compound	space group	system	theory	remark	mean Fermi velocity v_F [×10⁵ m/s]
Hg2Ca	No. 191	r2SCAN structure	r2SCAN + SOC	-	8.26
TlLu3C	No. 221	r2SCAN structure	PBEsol	its Fermi surface is small, so slight doping could change this greatly	3.09
AlTiAu2	No. 225	r2SCAN structure	r2SCAN	the lattice has imaginary phonons at 295 K in one or more functionals	5.83
Sn5Ba3	No. 63	r2SCAN structure, axes b < a < c	LAK	-	3.72